H3PO4-induced Si–O bond scission in Si(CH3)(OH)2–OSiH3 (low-k OSG cluster model) in water, 6 further explicit waters, etchant at 1 mol/L, associative path by ωB97M-V/SMD//B3LYP-D4 (remark: this method missed its lab check; a structure keeps a stray imaginary mode) => Gibbs energy of the addition intermediate at 25 °C measured from the isolated reactants 65.2 kJ/mol
the aqueous cleavage of the Si-H bond of Si(SiH3)2F-H (a cluster model of silicon) by OH⁻ with N(CH3)4⁺, 3 further explicit waters, etchant at 1 mol/L, its parts already together, associative path by LC-ωPBE-D3(BJ)/SMD//B3LYP-D4 (remark: this method missed its lab check) => Gibbs energy of the addition intermediate at 25 °C measured from the isolated reactants -22.3 kJ/mol, G_TS2 − ΣG(isolated reactants) at 25 °C (cleavage of the Si–H bond accompanied by 2 H transfers) 27.7 kJ/mol, Gibbs energy ΔG of the post-reactive complex relative to the reactants at infinite separation (25 °C) -92.7 kJ/mol
the aqueous cleavage of the Zn-O bond of Zn(OH)(H2O)2-OZn(OH)(H2O)2 (a cluster model of an oxide of In, Ga, Zn or Sn, such as IGZO or ITO) by H2O2 (keeping its O-O bond), 3 further explicit waters, etchant at 1 mol/L, a path on which the metal first binds the new group by ωB97M-V/C-PCM//B3LYP-D4 (remark: this method missed its lab check; includes the metal's uptake of water; the metal may hold too few waters; forms with a further bridge, which can be much lower, were left out) => G_rel of the intermediate after coordination of a new non-water ligand to the metal and before bond cleavage (25 °C, reference: separated reactants) -20.3 kJ/mol, Gibbs energy ΔG of the post-reactive complex relative to the reactants at infinite separation (25 °C) 0.3 kJ/mol
cleavage of the In–O bond by H2SO4 in water for the In(OH)2(H2O)-OIn(OH)2(H2O) cluster model of In2O3, 3 further explicit waters, etchant at 1 mol/L, its parts already together, a path on which the metal first binds the new group by LC-ωPBE-D3(BJ)/SMD//B3LYP-D4 (remark: this method missed its lab check; includes the metal's uptake of water; the metal may hold too few waters; forms with a further bridge, which can be much lower, were left out) => G_rel of the intermediate after coordination of a new non-water ligand to the metal and before bond cleavage (25 °C, reference: separated reactants) -152.1 kJ/mol, ΔG(isolated reactants → transition state 2) for cleavage of the In–O bond at 25 °C -94.6 kJ/mol, Gibbs energy ΔG of the post-reactive complex relative to the reactants at infinite separation (25 °C) -117.0 kJ/mol